{"compound": "VAu2", "space_group": "Cmcm", "system": "-4.5% uniaxial strain along [100]", "method": "PBEsol", "net magnetic moment [μB per atom]": 0.0}